Calculated properties

Q: What does r2SCAN+rVV10 give for the reaction O-H* + O-La(C5H5)2* → (O)2La(C5H5)* + CpH (later ligand exchange; following O-H* + LaCp3 → O-La(C5H5)2* + CpH; the grafted La is bonded to one O and two OH of the surface) on amorphous SiO2 with 4.1 × 10¹⁴ OH groups/cm² (lateral cell size 1.45 nm²) (remark: this method missed its lab check on barriers; a higher saddle may lie on the way; one patch of a glass that a learned potential made)?
A: The activation barrier is 0.80 eV, the reverse barrier (from the adsorbed products) is 0.81 eV and the overall barrier (largest rise from any state to a later one, desorption included) is 0.85 eV.

Q: What does HSE06-D3(BJ)//r2SCAN+rVV10 give for the etch step Cl2(g) → Cl (on a further I) + Cl (on the site's own Ge), with none of the surface's bonds parted, and I-I formed (the first reaction of Cl2 near the Ge-Ge dimer bond of (*Ge)2(*GeI)GeI) on dimer-reconstructed Ge(100)-(2×1) surface with each dimer atom capped by one I (A = 1.28 nm² per surface cell) (remark: r2SCAN+rVV10 missed its lab check on barriers; a lower path may exist; another bond may react more easily)?
A: The activation barrier (from the adsorbed state) is 1.19 eV, the transition-state energy (relative to the separated reactants) is 0.93 eV, the reverse barrier is 0.57 eV and the overall barrier (largest rise from any state to a later one) is 1.19 eV.

Task: estimate the HSE06-D3(BJ)//r2SCAN+rVV10 result for the ligand transfer F* + HBr → Br* + HF, which hands Br to a top Si atom (originally bonded to 3 N and 1 F) on β-Si3N4(0001) with 6.0 F and 6.0 NH per nm² (1.50 nm² cell) (remark: r2SCAN+rVV10 missed its lab check on barriers).
Answer: activation barrier (from the adsorbed state) 2.15 eV, transition-state energy (relative to the separated reactants) 1.86 eV, reverse barrier (from the adsorbed products) 1.56 eV and overall barrier (largest rise from any state to a later one, desorption included) 2.15 eV

Task: estimate the HSE06-D3(BJ)//r2SCAN+rVV10 with a ωB97M-V cluster correction result for the etch step (*Ge)GeF3 + *Ge-F → *Ge + *Ge + GeF4(g) (GeF4 leaving, with a neighbour's F; once the site has reacted with 2 F2) on Si0.5Ge0.5(100)-(2×1) with one F per dimer atom (A = 1.22 nm² per surface cell) (remark: r2SCAN+rVV10 missed its lab check on barriers; a higher saddle may lie on the way; one random arrangement of the alloy; the saddle covers only a later part of the step).
Answer: activation barrier 1.83 eV and overall barrier (largest rise from any state to a later one, desorption included) 1.84 eV

Task: estimate the rev-vdW-DF2//r2SCAN+rVV10 result for the ligand transfer F* + Sn(acac)2 → acac* + SnF(acac), which hands acac to the added Zn atom (originally bonded to 5 F) on ZnF2(110) with an extra ZnF2 formula unit (A = 1.65 nm² per surface cell) (remark: r2SCAN+rVV10 missed its lab check on barriers; a higher saddle may lie on the way; a lower path may exist; the saddle covers only a later part of the step).
Answer: activation barrier (from the start of the path) 0.80 eV and transition-state energy (relative to the separated reactants) -1.08 eV

Q: What does RPBE//r2SCAN+rVV10 give for the reaction AsH2C(CH3)3(g) + Cl* → AsHC(CH3)3* + HCl(g) (exchange with a surface group; the molecule's H atom bonds to the surface group's Cl atom, and the rest of the molecule stays on the surface) at a surface Ga atom at the trench's edge on otherwise clean GaAs(001)-β2(2×4) (a neighbouring As bears H, 2.55 nm² cell) (remark: not checked against measurements; a higher saddle may lie on the way; a lower path may exist; the barrier may be largely the molecule's release from another site)?
A: The activation barrier (from the adsorbed state) is 2.19 eV, the transition-state energy (relative to the separated reactants) is 2.12 eV and the reverse barrier (from the adsorbed products) is 1.40 eV.

Q: What does r2SCAN+rVV10 give for the etch step CH3F(g) → CH3 (on 1 Ni) + F (on 1 Ni) (CH3F breaking its C-F bond) on clean NiO(100) surface (A = 1.38 nm² per surface cell) (remark: not checked against measurements; no Hubbard U)?
A: The activation barrier (from the adsorbed state) is 1.98 eV, the transition-state energy (relative to the separated reactants) is 1.49 eV, the reverse barrier is 1.02 eV and the overall barrier (largest rise from any state to a later one) is 1.98 eV.

Task: estimate the r2SCAN+rVV10 result for the etch step (*Si)(*SiH)Si(OH)2 + H2O(g) → (*SiH)Si(OH)3 + *SiH (H2O breaking the Si-Si back bond; once the site has reacted with 1 H2O) on H/Si(110) at a coverage of one H on every top-layer Si atom (1.25 nm² slab model) (remark: this method missed its lab check on barriers).
Answer: activation barrier (from the adsorbed state) 1.09 eV, transition-state energy (relative to the separated reactants) 0.58 eV, reverse barrier 2.20 eV and overall barrier (largest rise from any state to a later one) 1.09 eV

Q: What does RPBE//r2SCAN+rVV10 give for the reaction C (second layer) + Si (top layer) → C (top layer) + Si (second layer) (direct exchange between the top two layers; the two bonded atoms swap places directly, with no adatom or vacancy to help) on clean Si(001)-(2×1) under +3.0% biaxial strain (lateral cell area of 2.51 nm²) (remark: not checked against measurements; a bare dimer is flat rather than buckled in some state; a structure isn't fully relaxed; its electronic state is in doubt; on this stretched face a flat dimer may be lower; the path was followed in a higher electronic state; the reference surface relaxed to a lower form; the surface rearranged as it relaxed)?
A: The activation barrier is 1.42 eV.

Task: estimate the rev-vdW-DF2//r2SCAN+rVV10 result for the reaction O-GaCl2* + H2O → O-GaCl(OH)* + HCl (co-reactant's ligand exchange; following O-H* + GaCl3 → O-GaCl2* + HCl; the grafted Ga is bonded to one O and one OH of the surface) on hydroxylated wurtzite ZnO(0001), with 5.6 bridging OH per nm² (1.08 nm² cell) (remark: r2SCAN+rVV10 missed its lab check on barriers; the barrier may be largely the molecule's release from another site; the polar slab has an unscreened field; the products lie above the transition state; the reference surface relaxed to a lower form; the saddle covers only part of the step).
Answer: activation barrier (from the adsorbed state) 1.28 eV and transition-state energy (relative to the separated reactants) 0.21 eV

Q: What does HSE06-D3(BJ)//r2SCAN+rVV10 give for the reaction O-H* + O-Ti(OiPr)3* → (O)2Ti(OiPr)2* + iPrOH (later ligand exchange; following O-H* + Ti(OiPr)4 → O-Ti(OiPr)3* + iPrOH; the grafted Ti is bonded to two O and one OH of the surface) on hydroxylated m-HfO2(001) surface with 7.6 nm⁻² of bridging OH (lateral cell size 1.06 nm²) (remark: r2SCAN+rVV10 missed its lab check on barriers)?
A: The activation barrier (largest rise from a minimum to a saddle) is 0.68 eV and the reverse barrier (from an intermediate) is 0.60 eV.